Calculations on NbCo$_2$Ir [P4/mmm] with r2SCAN meta-GGA yield a mean local plus induced spin moment per Co atom of 0.80 Bohr magnetons.